When vanadium replacing Ga in ZnInGaO4 (space group R3m) (ordered host, defect in charge state +2) is calculated with r2SCAN, the V off-site displacement Δr is 0.04 Å.